Calculated properties

## sapphire (aluminium oxide), substitutional zinc impurity at the aluminum site complexed with an oxygen vacancy, charge 0, spin 1/2, about C1 symmetry, nucleus: O with 4 Al at 1.87 to 1.98 Å, 3.9 Å from the atom with the most spin
HSE06 hybrid DFT results
¹⁷O principal hyperfine coupling constant (smallest in magnitude): -18.5 MHz
¹⁷O HFC principal value Aii (second largest in magnitude): -18.5 MHz
largest-magnitude principal value of the ¹⁷O hyperfine tensor: -32.2 MHz
core-polarization contribution to the ¹⁷O isotropic hyperfine coupling constant: 3.20 MHz

## monoclinic hafnium dioxide, substitutional lutetium impurity at the hafnium site complexed with a substitutional tantalum impurity at the hafnium site, charge +1, spin 1/2, about C1 symmetry, nucleus: O with 2 Hf at 2.14 to 2.16 Å and 1 Lu at 2.33 Å, with the most spin
HSE06 hybrid DFT results
¹⁷O principal hyperfine coupling constant (smallest in magnitude): 74.8 MHz
¹⁷O HFC principal value Aii (second largest in magnitude): 75.3 MHz
largest-magnitude principal value of the ¹⁷O hyperfine tensor: -283 MHz
core-polarization contribution to the ¹⁷O isotropic hyperfine coupling constant: 101 MHz